Calculated properties

Q: What does r2SCAN give for a lanthanum–silicon defect pair (La_Hf–Si_Hf) in polar orthorhombic HfO2 in Pca2_1 (remark: the host may rearrange around La_Hf–Si_Hf(+2); the host may rearrange around La_Hf(+1))?
A: The pairing energy (isolated defects minus complex) for La_Hf (q = +1) + Si_Hf (q = +1) ⇌ (La_Hf–Si_Hf) (q = +2) is 0.54 eV.

Task: estimate the r2SCAN result for the (001) surface of InSb(P2O7)2 in Pna21 (ending in 2 O over O, from the bulk band edges).
Answer: VBM depth below vacuum 10.13 eV

Task: estimate the r²SCAN with HSE06 band edges result for hydrogen at an interstitial site in Na2Ba2UO2S4 in P-1.
Answer: (+/0) thermodynamic transition level above the valence band edge 1.35 eV and (+/0) thermodynamic transition level below the conduction band edge 1.20 eV

Task: estimate the r2SCAN result for the (101) surface of LaMg2AuGa in I4mm (ending in La over Mg and, on the other side, ending in Mg over Ga).
Answer: average surface energy of the two slab faces 1.13 J m-2 and average of the principal surface stresses (mean of both faces, tension positive) -0.3 N/m

Q: What does r2SCAN give for a chlorine–vacancy defect pair (Cl_O–V_O) in monoclinic ZrO2 in P2_1/c?
A: The pairing energy (isolated defects minus complex) for Cl_O (q = +1) + V_O (q = +2) ⇌ (Cl_O–V_O) (q = +3) is 0.44 eV, the pairing energy (isolated defects minus complex) for Cl_O (q = +1) + V_O (q = +1) ⇌ (Cl_O–V_O) (q = +2) is 0.29 eV, the pairing energy (isolated defects minus complex) for Cl_O (q = +1) + V_O (q = 0) ⇌ (Cl_O–V_O) (q = +1) is 0.25 eV, the pairing energy (isolated defects minus complex) for Cl_O (q = 0) + V_O (q = 0) ⇌ (Cl_O–V_O) (q = 0) is 0.37 eV, the pairing energy (isolated defects minus complex) for Cl_O (q = 0) + V_O (q = -1) ⇌ (Cl_O–V_O) (q = -1) is 0.33 eV and the pairing energy (isolated defects minus complex) for Cl_O (q = -1) + V_O (q = -1) ⇌ (Cl_O–V_O) (q = -2) is 0.24 eV.

Q: What does r2SCAN give for a (001) slab of Pd3Te2 in Cmcm (top layer half a layer of Te, then Pd)?
A: The vacuum work function is 4.71 eV.

Q: What does r²SCAN+rVV10 give for the (10-11) surface of KSmS2 in R-3m (ending in half a plane of K over S)?
A: The γ_surf is 0.77 J m-2.

Q: What does r2SCAN give for a neutral rhodium-site vacancy in MnRuRhSb in F-43m (Rh-rich regime)?
A: The defect formation enthalpy ΔH_f is 0.63 eV.

Task: estimate the HSE06 result for a tin self-interstitial in KTP-type KSnO(PO4) (remark: further charges may be stable).
Answer: (3+/2+) thermodynamic transition level above the valence band edge 0.27 eV, (3+/2+) thermodynamic transition level below the conduction band edge 4.92 eV, (2+/0) thermodynamic transition level above the valence band edge 3.91 eV and (2+/0) thermodynamic transition level below the conduction band edge 1.28 eV

Q: What does r²SCAN with HSE06 band edges give for hydrogen at an interstitial site in BaCu2Se2 in Pnma?
A: The (+/0) thermodynamic transition level above the valence band edge is 0.52 eV, the (+/0) thermodynamic transition level below the conduction band edge is 1.17 eV, the (0/-) thermodynamic transition level above the valence band edge is 0.86 eV and the (0/-) thermodynamic transition level below the conduction band edge is 0.83 eV.

Task: estimate the r2SCAN result for a (110) slab of C15 HfNi2 in Fd-3m (top layer half a layer of Ni, then HfNi).
Answer: vacuum work function 4.14 eV

Task: estimate the HSE06 result for an aluminum–vacancy defect pair (Al_Ga–V_Ga) in β-Ga2O3 (remark: Al_Ga–v_Ga can rearrange into a lower defect; another spin is within 0.1 eV).
Answer: net spin magnetic moment m_s at defect charge 0 3 μB